At the r2SCAN meta-GGA level, BaAgInSn2 (I4mm) shows a reflectance (450 nm) of 53 %, a reflectance (550 nm) of 54 %, a reflectance (633 nm) of 55 % and a reflectance (650 nm) of 56 %.
According to r2SCAN+U, SrCuNiF6 (C2) has a bulk modulus of 72 GPa.
According to r2SCAN shifted to the HSE06 gap, NaZn2BO4 (I-42m) has a refractive index at 589 nm (across c) of 1.80 and a refractive index at 589 nm (along c) of 1.78.
At the r2SCAN meta-GGA level, AsPd₂Sn (P2₁/c, No. 14) shows a resistivity times mean free path along worst axis of 17.8 ×10⁻¹⁶ Ω m².
At the r2SCAN meta-GGA level, In₂Sn (Fm3̄m, No. 225) shows a states at the Fermi level of 0.22 per eV per atom.
At the r2SCAN + spin-orbit coupling level, (H3O)C2O2Cl2F·5H2O (P-1) shows a r2SCAN gap with the coupling of 5.26 eV.
According to r2SCAN meta-GGA, MgZn4Se5 (P3m1) has a bulk over shear modulus of 2.37, a longitudinal sound speed of 4.45 km/s, a transverse sound speed of 2.31 km/s, a mean sound speed of 2.58 km/s, a Debye temperature of 269 K and a minimum lattice thermal conductivity of 0.62 W/(m K).
According to r2SCAN+U, Ag₂FeO₆Te (R3̄, No. 148) has a site moments (Ag) of 0.22 μB, a site moments (Fe) of 4.04 μB and a site moments (O) of 0.19 μB.
According to r2SCAN meta-GGA, InPd₉Zr₂ (I4mm, No. 107) has a nearest neighbours (Zr–Pd) of 2.77 Å, a nearest neighbours (Pd–Pd) of 2.81 Å and a nearest neighbours (Pd–In) of 2.82 Å.
According to r2SCAN+rVV10, NiSnTe₄ (P2/m, No. 10) has a reflectance (450 nm) of 56 %, a reflectance (550 nm) of 60 %, a reflectance (633 nm) of 62 % and a reflectance (650 nm) of 62 %.
At the r2SCAN+rVV10 level, KNaMoS4 (P21/m) shows a quadrupole coupling size (Na) of 1.22 MHz, a highest NQR line (Na) of 0.628 MHz, a field gradient Vzz (Mo) of 2.21 ×10²¹ V/m², a field gradient's asymmetry (Mo) of 0.48, a quadrupole coupling size (Mo) of 1.18 MHz and a highest NQR line (Mo) of 0.339 MHz.
According to r2SCAN+rVV10, Sn5SbSe4 (I4/m) has a volume of 27.1 Å³/atom.